DFT results

Within PET-OMAD-S (machine-learned potential), Sn2CN4 (Aea2) is found to have a ΔE_f of 0.25 eV/atom.